At the TASK on r2SCAN+rVV10 geometries level, ferroelectric orthorhombic (Pca2_1) Hf<sub>0.5</sub>Zr<sub>0.5</sub>O<sub>2</sub>(001) sandwiched between short-circuited Si-terminated CoSi<sub>2</sub>(001) electrodes (8 cation planes thick, ordered alloy, fluorite-type CoSi2 strained to fit the film, abrupt single-domain model, polarization counted from cubic fluorite, with 1/2 O removed for each outermost cation at its top interface, polarized toward the top interface) (remark: the same calculation in HSE06 missed its lab check; the electrode is strained by up to 5.1%) shows an electron barrier height for polarization directed away from the interface of 1.83 eV, an electron Schottky barrier height with polarization pointing toward the interface of 1.58 eV, a hole injection barrier at the electrode from which the polarization points away of 3.49 eV and a p-type SBH (polarization into the interface) of 3.74 eV.
According to RPBE on PBEsol geometries, substitutional Cr on the Al site at the 1/2⟨110⟩ 60° dislocation in cubic Al (aluminum) (Fm-3m) (dislocation with b = 1/2⟨110⟩ lying along ⟨110⟩ in the (111) slip plane, defect–image distance 8.5 Å along the line) (remark: the same calculation in r2SCAN missed its lab check) has a defect–dislocation interaction energy, with attraction counted as positive of 0.10 eV.
At the transition-state theory with Eckart tunneling on PBE0-D3(BJ)//ωB97X-D3(BJ) level, SiHCl<sub>2</sub>NH<sub>2</sub> + NH<sub>3</sub> → SiCl<sub>2</sub>(NH<sub>2</sub>)<sub>2</sub> + H<sub>2</sub> (gas-phase protonolysis) (remark: the same calculation in ωB97M-V missed its lab check on rates) shows a log₁₀ of the rate coefficient in cm³ molecule⁻¹ s⁻¹ at 100 °C in the high-pressure limit of -30.0, a log₁₀ of the rate coefficient in cm³ molecule⁻¹ s⁻¹ at 200 °C in the high-pressure limit of -26.8, a log₁₀ of the rate coefficient in cm³ molecule⁻¹ s⁻¹ at 300 °C in the high-pressure limit of -24.7 and a log₁₀ of the rate coefficient in cm³ molecule⁻¹ s⁻¹ at 400 °C in the high-pressure limit of -23.1.
At the r2SCAN+rVV10 level, an O atom (bonded to H and O) of intact adsorbed H2O2 on bare GaAs(110) surface (0.74 nm⁻² coverage) (remark: at best metastable, as a reacted form is lower) shows an O-H bond distance of 0.99 angstrom, an O–O bond length of 1.45 angstrom and a height relative to the topmost heavy atom of the surface before adsorption of 1.9 angstrom.